DFT results

We ran HSE06 on RhLi$_{4}$GeO$_{6}$ (space group C2, no. 5) and found that its maximum absolute local magnetic moment on Rh (atomic-sphere integration) is 0.57 μB and its maximum absolute local magnetic moment on O (atomic-sphere integration) is 0.11 μB.